Calculated properties

With GGA-PBEsol, we obtain for ScAlO3 [C2/m] (-0.75% uniaxial strain along [100]) a cell parameter a of 12.50 Å, a unit-cell parameter b of 3.123 Å, a unit-cell edge length c of 5.850 Å, a ρ_calc of 3.564 g/cm^3, a mean nearest-neighbour distance of 1.829 Å and a shortest O–X distance (X in the first shell) of 1.764 Å. When unstrained ScAlO3 (perovskite, Pnma) is measured, the density is 4.28 g/cm³.
With GGA-PBE, we obtain for ordered InGa0.5Al0.5O3 [R3, #146] a cell parameter a of 5.232 Å, a unit-cell edge length c of 14.23 Å, a ρ_calc of 6.237 g/cm^3 and a mean nearest-neighbour distance of 1.984 Å.
With GGA-PBE, we obtain for yttrium scandium aluminum nitride (YSc6AlN8) [C2/m, #12] (+0.8% uniaxial strain along [001]) a cell parameter a of 10.12 Å, a unit-cell parameter b of 4.558 Å, a unit-cell edge length c of 9.051 Å, a ρ_calc of 4.426 g/cm^3, a mean nearest-neighbour distance of 2.196 Å and a shortest Sc–X distance (X in the first shell) of 2.191 Å.
With GGA-PBEsol, we obtain for gallium lutetium oxide (GaLuO3) [R3, #146] (remark: doubtful) a cell parameter a of 5.419 Å, a unit-cell edge length c of 14.01 Å and an average distance from the Lu site to its 6 nearest neighbors of 2.224 Å.
Calculations on Hf3Ge2 [P4/mbm] (+2.4% uniaxial strain along [110]) with r²SCAN yield a cell parameter a of 7.184 Å, a unit-cell edge length c of 3.671 Å, a ρ_calc of 11.94 g/cm^3, a mean nearest-neighbour distance of 2.717 Å, a shortest Hf–X distance (X in the first shell) of 2.716 Å and a first-shell Hf bond distance (max.) of 2.855 Å. Experimentally, unstrained Hf3Ge2 (U3Si2 type, P4/mbm) has a = 7.06, c = 3.72 Å.
Calculations on Ga3Al3NAs5 [Pmm2] with GGA-PBE yield a cell parameter a of 3.930 Å, a unit-cell parameter b of 3.930 Å, a unit-cell edge length c of 16.55 Å, a ρ_calc of 4.410 g/cm^3 and a mean nearest-neighbour distance of 2.381 Å.
With r²SCAN, we obtain for NaAuC2N2 [R-3, #148] (-1% biaxial strain in the (0001) plane) a cell parameter a of 6.411 Å, a unit-cell edge length c of 25.69 Å, a ρ_calc of 4.445 g/cm^3, a mean nearest-neighbour distance of 1.522 Å, a shortest C–X distance (X in the first shell) of 1.168 Å and a first-shell C bond distance (max.) of 1.168 Å.
Calculations on In3Ga4AlSe8 [P3m1] (+1% uniaxial strain along [1-100]) with PBE+D3(BJ) yield a cell parameter a of 3.885 Å, a unit-cell edge length c of 32.42 Å, a ρ_calc of 5.055 g/cm^3, a mean nearest-neighbour distance of 2.540 Å, a shortest Al–X distance (X in the first shell) of 2.485 Å and a first-shell Al bond distance (max.) of 2.493 Å.
With GGA-PBEsol, we obtain for Pt4GeSi3 [Pm] (-0.5% biaxial strain in the (010) plane) a cell parameter a of 5.599 Å, a unit-cell parameter b of 3.646 Å, a unit-cell edge length c of 5.942 Å, a ρ_calc of 12.83 g/cm^3, a mean nearest-neighbour distance of 2.426 Å and a shortest Ge–X distance (X in the first shell) of 2.499 Å.
With GGA-PBEsol, we obtain for ordered Cd0.5Zn0.5Te [P3m1, #156] (+1.5% biaxial strain in the (0001) plane) a cell parameter a of 4.476 Å, a unit-cell edge length c of 7.232 Å, a ρ_calc of 5.730 g/cm^3, a mean nearest-neighbour distance of 2.686 Å, a shortest Te–X distance (X in the first shell) of 2.633 Å and a first-shell Te bond distance (max.) of 2.797 Å.
Calculations on barium phosphide (Ba3P) [P6_3/mcm, #193] (at 2 GPa) with r²SCAN yield a cell parameter a of 7.539 Å, a unit-cell edge length c of 7.812 Å, a ρ_calc of 3.825 g/cm^3, a mean nearest-neighbour distance of 3.085 Å, a shortest Ba–X distance (X in the first shell) of 3.085 Å and a first-shell Ba bond distance (max.) of 3.085 Å.
With GGA-PBEsol, we obtain for lanthanum yttrium tantalum oxide (LaYTa2O8) [C2, #5] (-0.8% biaxial strain in the (100) plane) a cell parameter a of 7.042 Å, a unit-cell parameter b of 11.03 Å, a unit-cell edge length c of 5.047 Å, a ρ_calc of 7.831 g/cm^3, a mean nearest-neighbour distance of 1.977 Å and a shortest Ta–X distance (X in the first shell) of 1.866 Å.
Calculations on ordered WSe0.75Te1.25 [P3m1, #156] with rev-vdW-DF2 yield a cell parameter a of 3.446 Å, a unit-cell edge length c of 27.43 Å, a ρ_calc of 9.479 g/cm^3, a mean nearest-neighbour distance of 2.647 Å, a shortest W–X distance (X in the first shell) of 2.567 Å and a first-shell W bond distance (max.) of 2.732 Å.
With r2SCAN+D3(BJ), we obtain for NbW3S2Se6 [P3m1] (+2.4% biaxial strain in the (0001) plane) a cell parameter a of 3.383 Å, a unit-cell edge length c of 25.39 Å, a ρ_calc of 7.803 g/cm^3, a mean nearest-neighbour distance of 2.524 Å, a shortest Se–X distance (X in the first shell) of 2.546 Å and a first-shell Se bond distance (max.) of 2.582 Å.
Calculations on TlInSeTe [Ima2, #46] (+2% biaxial strain in the (010) plane) with GGA-PBEsol yield a cell parameter a of 7.074 Å, a unit-cell parameter b of 8.076 Å, a unit-cell edge length c of 8.368 Å, a ρ_calc of 7.305 g/cm^3, a mean nearest-neighbour distance of 2.887 Å and a shortest Tl–X distance (X in the first shell) of 3.462 Å.
With GGA-PBEsol, we obtain for LaLuO3 (lanthanum lutetium oxide) [R-3c, #167] (at 4 GPa) a cell parameter a of 5.904 Å, a unit-cell edge length c of 14.05 Å, a ρ_calc of 8.502 g/cm^3, a mean nearest-neighbour distance of 2.195 Å, a shortest La–X distance (X in the first shell) of 2.297 Å and a first-shell La bond distance (max.) of 2.297 Å.
Calculations on ordered In0.6Ga0.2Al0.2Sb [Cm, #8] (+0.5% uniaxial strain along [100]) with GGA-PBE yield a cell parameter a of 15.25 Å, a unit-cell parameter b of 4.568 Å, a unit-cell edge length c of 11.21 Å, a ρ_calc of 5.140 g/cm^3, a mean nearest-neighbour distance of 2.752 Å and a shortest Ga–X distance (X in the first shell) of 2.704 Å.
With GGA-PBEsol, we obtain for iron copper selenide (Fe3Cu3Se4) [Cm, #8] a cell parameter a of 9.111 Å, a unit-cell parameter b of 8.625 Å, a unit-cell edge length c of 4.115 Å, a ρ_calc of 6.929 g/cm^3, a mean nearest-neighbour distance of 2.360 Å and a β angle of the conventional unit cell of 92.43 deg.
With GGA-PBE, we obtain for delta-tungsten mononitride [P-6m2, #187] (-1.5% uniaxial strain along [11-20]) a cell parameter a of 2.861 Å, a unit-cell edge length c of 2.919 Å, a ρ_calc of 16.01 g/cm^3, a mean nearest-neighbour distance of 2.196 Å, a shortest W–X distance (X in the first shell) of 2.196 Å and a first-shell W bond distance (max.) of 2.206 Å. When unstrained WN (hexagonal, P-6m2) is measured, the density is 15940 kg/m³. When unstrained WN (simple hexagonal, P-6m2) is measured, a = 2.893, c = 2.826 Å (298 K).
Calculations on Ru3Co intermetallic [P-6m2, #187] with GGA-PBEsol yield a cell parameter a of 2.659 Å, a unit-cell edge length c of 8.277 Å, a ρ_calc of 11.86 g/cm^3 and a mean nearest-neighbour distance of 2.559 Å.
Calculations on tetragonal dimanganese antimonide (-2.4% biaxial strain in the (001) plane) with GGA-PBE yield a cell parameter a of 3.811 Å, a unit-cell edge length c of 6.611 Å, a ρ_calc of 8.014 g/cm^3, a mean nearest-neighbour distance of 2.653 Å, a shortest Sb–X distance (X in the first shell) of 2.702 Å and a first-shell Sb bond distance (max.) of 2.793 Å. In the lab, unstrained Mn2Sb (Cu2Sb type, P4/nmm) shows a = 4.08, c = 6.56 Å. In the lab, unstrained Mn2Sb (tetragonal, P4/nmm) shows a density of 7 g/cm³ (298 K).
With GGA-PBE, we obtain for Ge5Si9 [R3m, #160] (-0.75% uniaxial strain along [0001]) a cell parameter a of 3.936 Å, a unit-cell edge length c of 66.90 Å, a ρ_calc of 3.418 g/cm^3, a mean nearest-neighbour distance of 2.389 Å, a shortest Si–X distance (X in the first shell) of 2.355 Å and a first-shell Si bond distance (max.) of 2.417 Å.
Calculations on ordered CuIn0.5Ga0.5Se2 [I-4, #82] with GGA-PBEsol yield a cell parameter a of 5.655 Å, a unit-cell edge length c of 11.34 Å, a ρ_calc of 5.746 g/cm^3 and a mean nearest-neighbour distance of 2.417 Å.
Calculations on Co3Cr4O6F6 [I-43m, #217] with PBE+U yield a cell parameter a of 8.175 Å.